Formula & Space group & Case & Method & Remark & Result \\
\hline
4H-SiC & - & Rh_{Si} center, 4H polytype, charge 0, spin 1/2, on the hexagonal site of Si, about Cs symmetry, nucleus: C with 4 Si at 1.88 to 1.89 Å, 4.76 Å from the atom with the most spin & r²SCAN on HSE06 geometries & - & Voronoi atomic spin population ρ 0.020 electrons \\
Hf on Si's site near the interface of HfO2 on Si(001) & - & 1.3 Å into the Si from interface 2, the lower (001) face of Si against HfO2, at a site bonded to 4 Si & r2SCAN & one site in one model; includes a wider rearrangement of the stack; its depth differs with its charge & spacing of the (q/q−1) and (q+1/q) charge transition levels, U_eff = ε(q/q−1) − ε(q+1/q), at q = 0 0.95 eV \\
SiH₂I₂* → SiHI₂* + H* over Si-terminated tetragonal MoSi₂(112) in the presence of 9.7 CO per nm² & - & 1.24 nm² surface supercell & rev-vdW-DF2 & this method missed its lab check on clean surfaces' barriers; the surface itself rearranges; the layer rearranges into a lower form than its reference; an adsorbed state may be short-lived; the layer has a lower arrangement that the search missed; counts from the reactant's rearranged layer; the top may be too high, as its layer is in a higher form than the reactant's; may include a further rebuilding of the surface & forward barrier Ea,fwd, referenced to the adsorbed reactant 3.76 eV \\
cubic Y₂O₃ & Ia3̄, cubic & Zn_{Y} center, charge +2, spin 3/2, on the Y site with 6 O at a mean 2.28 Å, about C3 symmetry, nucleus: O with 4 Y at 2.26 to 2.31 Å, 2.82 Å from the atom with the most spin, mean of 3 alike & HSE06 & a lower, rearranged state exists; the ground state is unsure & Fermi contact hyperfine coupling a_iso of ¹⁷O -1.09 MHz; anisotropic ¹⁷O hyperfine coupling constant b (A∥ = a + 2b) -1.68 MHz; eQV_zz/h at the ¹⁷O nucleus -0.77 MHz; asymmetry parameter η 0.35; Voronoi atomic spin population ρ 0.027 electrons; PAW-sphere s spin population of the atom 0.001 electrons \\
β-Si₃N₄(0001) surface with 6.0 NH₂ and 6.0 NH groups per nm² & - & Cl atom (in Cl2OV; bonded to V; one of 2 alike) of the adsorbed product of the step N-H* + VOCl3 → N-VOCl2* + HCl, surface coverage 0.67 nm⁻² & r²SCAN ΔSCF on r²SCAN+rVV10 geometries & not checked against measurements; the product may have lower forms & Cl 2p3/2 BE shift, initial-state part (reference: Cl bonded to V in gas-phase VOCl₃) -1.90 eV \\
OH-terminated m-HfO₂(001) (7.6 bridging OH nm⁻²) & - & surface O atom (bonded to 2 Hf, and to Hf of the adsorbate; 0.5 Å below the adsorbate-free surface's top heavy atom; one of 3 alike) beside the adsorbed product of the step O-H* + O-HfCl3* → (O)2HfCl2* + HCl (earlier: HfCl4 binds at O-H and loses Cl as HCl), surface coverage 0.95 nm⁻² & r²SCAN on r²SCAN+rVV10 geometries & the product may have lower forms & net Bader charge of the oxygen atom in the ground state -1.30 e; net Bader charge of the core-ionized oxygen atom, core-hole charge included -0.79 e; difference between the highest and lowest initial-state O 1s shifts of like atoms 0.51 eV \\
(100) slab in vacuum with 8 cation layers cleaved from bulk rock-salt MgO (space group Fm-3m) & - & cell: 2×2, cell area: 35 Å², HF uptake: 4 per face per cell & r²SCAN+rVV10 & the same calculation in HSE06 missed its lab check; sensitive to the arrangement of H; the k-mesh can miss a band edge & bulk-referenced ionization potential (average of the two surfaces) 5.48 eV \\
O vacancy with added F near the SiO₂/Si(001) interface (model 2) & - & d_int = 0.8 Å (in Si, from interface #1) & HSE06 & one site in one model; the passivant doesn't stay bonded at the defect; this method missed its lab check & isotropic HFCC (29Si) of the atom with the largest spin population, charge state 0 -223.7 MHz \\
Mg₃CdTe₄ & P4̄3m, cubic & P_{Mg} center, ordered phase of the alloy & HSE06 & spin-orbit coupling matters here, and is left out; a charge may not be stable; the host's gap may be too narrow & E(2−/1−) - E_VBM 2.49 eV; E_CBM - E(2−/1−) 0.26 eV \\
thermal Ir ALD (precursor: Ir(COD)Cp, reactant: N₂O, substrate: Ir(111)) & - & doses: 10 Pa for 2 s then 100 Pa for 10 s, with 5 s purges, cod: 1,5-cyclooctadiene & a mean-field microkinetic model on optB88-vdW//rev-vdW-DF2 (worse than guessing on published processes) & this model missed its lab check; the model has no sink for the precursor's carbon, so any that stays limits growth; no growth of Ir, with solid C favoured; that may be false, as this functional puts deposition too far uphill & net Ir atom uptake per ALD cycle at 100 °C 0.00 atoms/nm²; net Ir atom uptake per ALD cycle at 200 °C 0.0064 atoms/nm² \\
Gd-substituted polar orthorhombic Hf₀.₅Zr₀.₅O₂ with Gd on 12.5% of cation sites and 3.12% of the O sites vacant to compensate it & - & in-plane cell vectors of the polar phase's (001) plane scaled by -2% biaxial strain, own orientation of lowest energy, one special quasi-random Hf₁₄Zr₁₄Gd₄O₆₂ cell & r2SCAN & not checked against measurements & shortest lattice parameter of the pseudocubic cell 4.996 Å; intermediate-length cell edge in the pseudocubic setting 5.179 Å; longest pseudocubic axis 5.324 Å \\
wurtzite AlN & - & B_{Al}-B_{Al}, charge -1, spin 1/2, about C1 symmetry, nucleus: Al with 4 N at 1.90 to 1.96 Å, 3.06 Å from the atom with the most spin & HSE06 & this charge is never the stable one & ²⁷Al CQ 4.16 MHz; asymmetry parameter η 0.44; Voronoi atomic spin population ρ 0.016 electrons; PAW-sphere s spin population of the atom 0.003 electrons; l = 1 component of the spin population in the atom's PAW sphere 0.004 electrons; d-projected spin magnetization within the atom's PAW sphere 0.002 electrons \\
gas-phase reaction Cu(dmap)2 + H → Cu(CH₃N(CH₃)CH₂CH(CH₂)O)(dmap) + H₂ & - & dmap: 1-dimethylamino-2-propoxide & ωB97M-V on a saddle from the learned potential OrbMol-v2 & not checked against measurements; DFT didn't confirm this saddle & singlet TS electronic energy with respect to the isolated reactants 170.3 kJ mol⁻¹ \\
Ga vacancy with added 3 H near the interface of Al₂O₃ on GaN(0001) & - & Al₂O₃/GaN interface 1, gallium-polar (0001) orientation of the GaN, 3.4 Å into the GaN & HSE06 & one site in one model; the defect moves or rebonds away from this site; includes a wider rearrangement of the stack; not checked against measurements & energy of reaction for passivation, with the atomic chemical potential fixed by H₂ molecules and EF at the centre of the GaN band gap (negative if energy is released) -6.42 eV \\
Zn at the Rh/TaN coincidence phase boundary, (111) plane of Rh against the Ta-terminated (0001) plane of WC-type TaN & - & 1 solute per 1.00 nm², 16:13 surface unit cell match, twist angle 13.9°, TaN strain 1.5% and 1.5% & r2SCAN & not checked against measurements; an idealized interface, with no sites tried inside the TaN; the host has moments that may be an artifact; the conductor would break within itself first & E_seg^FS, solute from a bulk substitutional site in Rh to the TaN fracture surface (negative = binding) -0.09 eV \\
non-crystalline In-Zn oxide of metal composition In:Zn = 2:1 & - & In atom (bonded to 6 O; 3.57 Å from the defect) at interstitial H (charge -1; as H on metal; nearest metals In at 1.9 Å, In at 2.0 Å, Zn at 2.5 Å, Zn at 2.8 Å and In at 3.0 Å) & r2SCAN & not checked against measurements; a learned potential made the glass; usually not the lowest form at this charge; without the cell's charged background, about 0.2 eV higher per unit of positive charge; with the core hole its sign may differ & initial-state chemical shift of the In 1s binding energy from its mean in the defect-free film -0.32 eV; initial-state indium 1s core-electron binding energy minus that of the same atom without the defect -0.04 eV \\
electron-impact ion-pair formation from gas-phase Mn(CF₃)(CO)₅ yielding Mn(CO)₅⁺ and CF₃⁻ & - & - & r²SCAN-D4//ωB97X-D3(BJ) & not checked against measurements & 0 K thermochemical limit for the reaction 8.62 eV \\
amorphous Si₂N₂O with surface concentrations [NH₂] = 1.7 nm⁻², [OH] = 3.4 nm⁻² and [NH] = 3.4 nm⁻² & - & etch step (*N)(*O)2Si(NH2) + HCl(g) → (*N)(*O)2SiCl + NH3(g) (HCl replacing NH2), 1.18 nm² slab cell, reaction at the Si with starting bonds of 1.63 and 1.64 Å to O and 1.71 and 1.72 Å to N, of which the 1.71 Å one is cleaved & r²SCAN+rVV10 & its edge-sharing tetrahedra may be unusually reactive; one patch of a glass that a learned potential made; one site of one small amorphous model; the surface is metastable, as it has a lower form & position of the slab's highest occupied electronic level after the step and loss of any gaseous product (vacuum level set to zero) -6.01 eV; lowest unoccupied energy level of the slab relative to vacuum after the reaction step and removal of any gaseous product -1.52 eV; outward surface dipole change per cell from before to after the step, with any gas-phase product removed -0.27 e Å \\
Si etch reaction in which HF₂⁻(aq) accompanied by NH₄⁺(aq) cleaves the Si-Si bond of the model cluster SiH₂F-SiH₃ & - & reactants plus 3 explicit H2O, preformed etchant complex conc. 1 M, associative mechanism & ωB97M-V/SMD//B3LYP-D4 & this method missed its lab check & electronic energy of the post-reaction complex with respect to the separated reactants -173.8 kJ mol⁻¹ \\
perovskite-phase SrTiO₃ with Pb occupying 6 of the Sr sites in 8 formula units & - & disorder modeled by one quasirandom supercell at zero stress & LDA & not checked against measurements & energy with respect to 0.25 SrTiO₃ + 0.75 PbTiO₃ in their perovskite phases 13.3 meV per formula unit \\
wurtzite GaN & - & Hᵢ-Ca_{Ga}, charge +1, spin 1/2, about C1 symmetry, nucleus: Ga with 4 N at 1.93 to 1.96 Å, 1.96 Å from the atom with the most spin & DD-PBE0 on HSE06 geometries & the isotropic part lacks core polarization & A_iso(⁶⁹Ga) -96.9 MHz; ⁶⁹Ga anisotropic hyperfine parameter b (A∥ = a + 2b) 2.29 MHz \\
clean NbN(100) & - & removal of one surface atom as Nb(g), surface unit cell of 0.78 nm² & RPBE//r²SCAN+rVV10 & not checked against measurements; an upper bound & E_removal (easiest site found, any ligands from the surface) 7.92 eV \\
subsurface interstitial N under the ferromagnetic Ni(111) surface & - & N coverage 4.2 atoms/nm² (2 per cell), most weakly bound atom at its most stable subsurface site within 2.15 Å of the surface, the rest staying adsorbed & rev-vdW-DF2 & - & maximal host-lattice displacement u_max produced jointly by all N atoms in the cell 0.27 Å; lattice distortion energy of the host per cell, induced by all N atoms together 0.62 eV \\
zinc-blende GaAs & F-43m & vanadium (V, which isn't a vacancy) on Ga's site, charge -1, spin 3/2, about C3v symmetry, nucleus: As with 3 Ga at 2.42 Å and 1 V at 2.50 Å, 2.5 Å from the atom with the most spin & DD-PBE0 on HSE06 geometries & the isotropic part lacks core polarization & Fermi contact hyperfine constant of ⁷⁵As -25.6 MHz; ⁷⁵As anisotropic hyperfine constant b (A∥ = a + 2b) -3.19 MHz \\